Q: What does DD-r2SCANH give for AgTlSn2Cl6 (P1)?
A: The theoretical maximum bandgap in the neighbourhood of the Fermi energy is 4.275 eV and the theoretical energy separation between the highest filled and lowest empty states is 4.275 eV.

Q: What does HSE give for Mg_Ti in D022 TiAl3 (20% Mg)?
A: The DOS near E_F (about ±0.4 eV) is 0.291 states/eV per atom.

Task: estimate the optB86b-vdW result for Zn_Ga in chalcopyrite CuGaS2 (1 in 8) (remark: doubtful).
Answer: theoretical maximum bandgap in the neighbourhood of the Fermi energy 0.951 eV
Measurements on undoped CuGaS2 (chalcopyrite, I-42d) find a band gap of 2.4 eV (300 K).

Task: estimate the r²SCAN result for the Cd3HgS3Se(010) surface (Cm) (6.3 Å film).
Answer: E_vac − E_VBM 6.1 eV

Q: What does rMS-RPBEl give for Mg2Sc3Ag3 (P-1)?
A: The DOS near E_F (about ±0.4 eV) is 0.746 states/eV per atom.

Task: estimate the HSE result for Ge_Pd⁰ (14-fold site) in La2Pd5Ge2 (P4/mmm) (36-atom cell, from the pure elements) (remark: doubtful: it includes the strain energy of another functional's geometry).
Answer: energy of formation 0.9 eV

Q: What does OFR2 give for S_O in RuO3 (P6_322) (1 in 18) (remark: doubtful: it includes the strain energy of another functional's geometry)?
A: The energy of substitution is 0.9 eV.

Task: estimate the r²SCAN result for HfZr5C5 (P-1).
Answer: cell length a 4.696 Å, unit-cell edge length b 5.750 Å and c-axis lattice parameter 6.660 Å

Task: estimate the r²SCAN result for YAg5Al7 (C2).
Answer: cell length a 10.70 Å, unit-cell edge length b 8.995 Å and c-axis lattice parameter 5.504 Å

Q: What does HSE give for NaAg3ZrS4 (P-43m)?
A: The theoretical band gap is 2.4 eV.

Q: What does GGA-PBEsol give for a (100) surface slab of Ni5Ge (about 11 Å thick, with Co for the outermost Ni)?
A: The mean distance to the closest neighbouring atom is 2.402 Å, the out-of-plane distance between the outermost atoms is 9.646 Å and the shortest interatomic distance between a substituted site and the remainder of the film is 2.363 Å.

Q: What does SevenNet-0 (machine-learned potential) give for Hg_Al in MgZnGaAl2 (I4mm) (1 in 10)?
A: The energy of substitution is 0.3 eV.

Q: What does GGA-PBEsol give for Cd2Hg2SSe3 (P3m1)?
A: The lowest optical phonon frequency at Γ (imaginary shown as negative) is 20.97 cm-1.

Task: estimate the HSE result for the Np2Ni2In(100) surface (P4/mbm) (10.5 Å film) (remark: not the ground state).
Answer: theoretical band gap 0.0 eV

Task: estimate the GGA-PBEsol result for the Pd5Au2Sb(100) surface (I4/mmm) (8.2 Å film).
Answer: work function 5.0 eV

Q: What does GGA-PBEsol give for Ba2AgSn2 (C2/m)?
A: The formation energy is -0.6 eV/atom.

Task: estimate the HSE result for the La3Pt3P2(010) surface (Cmcm) (11.0 Å film).
Answer: theoretical band gap 0.0 eV

Task: estimate the GGA-PBEsol result for v_V⁰ (site 1 of 5) in V11Fe (C2/m) (24-atom cell, Fe-rich).
Answer: energy of formation 2.4 eV

Task: estimate the r²SCAN result for Ni5PbAs (P4/mmm).
Answer: average volume per atom 13 Å³ per atom

Q: What does r²SCAN give for a 2D slab of ordered Sb2S0.5Te2.5?
A: The E_vac − E_CBM is 4.3 eV.

Q: What does GGA-PBEsol give for P_Si (site 5 of 7) in ordered Ge0.0625Si0.9375 (R3) (1 in 30)?
A: The DOS near E_F (about ±0.4 eV) is 0.211 states/eV per atom.

Q: What does WC give for the (010) surface of Mg2ZnSi (Amm2) (11.7 Å film)?
A: The theoretical band gap is 0.0 eV.

Task: estimate the PBEsol+DMFT result for Cr4VTe8 (P-3m1).
Answer: long-time d-shell moment in the paramagnet (maximum over sites) 3.194 μB and largest equal-time local magnetic moment of any d shell 3.440 μB

Task: estimate the DFT-LDA result for N_i⁰ in VPt2Pd (P4/mmm) (32-atom cell).
Answer: DOS near E_F (about ±0.4 eV) 1.040 states/eV per atom, spin polarization near the Fermi level 53.25 %, total magnetic moment per cell 9.465 μB and highest spin moment of any atom 1.302 μB